Computed values

According to DFT (PBE), SnGeSi4N8 [R3m] has a mean electron effective mass of 0.30 electron masses. According to DFT (PBE), LaLuCu2O4 [C2/m] has a calculated band gap of 2.50 eV.